Calculated properties

Gd6Pd7Au [#148] was studied in PBE+U, where its calculated E_CBM − E_VBM over the mesh k-points only (may exceed the true Eg, taken as 0 if below 0.1 eV) equals 0.00 eV.
Within DFT (PBEsol), zirconia [#225] (cell parameters taken from CeO2) is found to have a calculated band-gap energy of 2.78 eV. Experimentally, ZrO2 (phase not stated) has a band gap of 5.8 eV (gate oxide).
Within SevenNet-l3i5 (machine-learned potential), sodium magnesium fluoride [#221] is found to have an aggregate compressional wave velocity VP of 6.597 km s⁻¹, a polycrystalline transverse sound velocity of 3.838 km s⁻¹ and a θD from the mean sound velocity of 548.3 K.
Na5Cd2As3 [#139] was studied in PET-OMat-S (machine-learned potential), where its VRH shear modulus G equals 18.33 GPa, its Young's modulus (Voigt–Reuss–Hill average) equals 45.67 GPa, its C11 equals 61.21 GPa, its C12 equals 13.58 GPa, its C13 equals 18.89 GPa and its C33 equals 45.48 GPa.
Within DFT-LDA, RuWN2 [#156] is found to have an electronic density of states near the Fermi level (within about 0.2 eV) of 0.603 states/eV per atom and an average vF of 3.549 10⁵ m/s.
Within DFT (PBE), TaRuCoAl [#99] is found to have an electronic density of states near the Fermi level (within about 0.2 eV) of 0.565 states/eV per atom and an average vF of 3.292 10⁵ m/s.
MgCdZn2O4 [#6] was studied in WC, where its calculated smallest direct gap equals 0.743 eV.
Al2TaVO8 [Cm] (on the lattice of Al2TaNbO8) was studied in DFT (PBEsol), where its average distance from each atom to its closest neighbor equals 1.821 Å and its mean bond length between the V site and its 6 nearest neighbours equals 1.966 Å.
Ta2PbS6 [#12] was studied in rev-vdW-DF2, where its atomic volume equals 20.6 Å³ per atom.
Within DFT (PBE), Pb2SnTiO6 [#160] is found to have an atomic volume of 13.5 Å³ per atom.
Within DFT (PBEsol), HfNb5N6 [#162] is found to have an electronic density of states near the Fermi level (within about 0.4 eV) of 0.363 states/eV per atom.
HgBe2SeTe2 [I-4m2] was studied in DFT (PBE), where its conduction-band effective mass equals 0.10 m0.
Within DFT-LDA, HgSiSb2 [R3m] is found to have an atomic volume of 30.0 Å³ per atom.
Within DFT (PBEsol), an isolated sheet of boron nitride is found to have a cell parameter a of 2.504 Å, an average distance from each atom to its closest neighbor of 1.446 Å and a thickness excluding van der Waals radii of 0.000 Å.
NiIn4 [#68] (+2% biaxial strain parallel to (001)) was studied in DFT (PBE), where its cell parameter a equals 6.387 Å, its lattice constant b equals 12.44 Å, its unit-cell parameter c equals 6.182 Å, its density equals 7.003 g/cm³, its average distance from each atom to its closest neighbor equals 2.727 Å and its shortest In–X distance (X in the first shell) equals 2.727 Å.
Within DFT (PBE), gray antimony (Sb) is found to have a highest Gamma-point phonon wavenumber of the calculated cell of 145.6 cm⁻¹.
Within PET-OMat-S (machine-learned potential), TaWCN [#156] is found to have an atomic volume of 10.8 Å³ per atom.
Fe2P-type Pd2Ge was studied in DFT (PBEsol), where its cell parameter a equals 6.673 Å, its unit-cell parameter c equals 3.443 Å, its density equals 10.71 g/cm³, its average distance from each atom to its closest neighbor equals 2.521 Å, its shortest Ge–X distance (X in the first shell) equals 2.470 Å and its maximum first-shell bond length around germanium equals 2.682 Å. Experimentally, Pd2Ge (P-62m) has a = 6.712, c = 3.408 Å (Fe2P type) and a density of 10.69 g/cm³ (Fe2P type, X-ray density).
CsSbP2O8 [#147] (uniaxial [0001] strain of +1.6%) was studied in optB88-vdW, where its orientationally averaged effective hole mass (harmonic average) equals 2.590 m0, its energy relative to the unstrained structure equals 0.552 meV per atom and its uniaxial stress (tension positive) equals 0.486 GPa.
GaAl2P3 [#119] was studied in PET-OMAD-S (machine-learned potential), where its energy relative to the ordered C222 structure equals -0.741 meV per atom.
Within MACE-MPA-0 (machine-learned potential), Zr2WC3 [I4/mmm] is found to have an atomic volume of 12.1 Å³ per atom.
cesium bromide [#221] (cell parameters taken from TlBr) was studied in PBE0, where its calculated smallest direct gap equals 7.261 eV. When unstrained CsBr (CsCl type, Pm-3m) is measured, the band gap is 7.3 eV (mostly low-temperature values).
Within PBE+D3(BJ), Sb2SSeI2 [Pmn21] (+2.4% uniaxial strain along [010]) is found to have an energy relative to the unstrained structure of 1.479 meV per atom and a uniaxial stress (tension positive) of 0.666 GPa.
Within WC, GeSiO4 [Cmmm] is found to have an atomic volume of 8.7 Å³ per atom.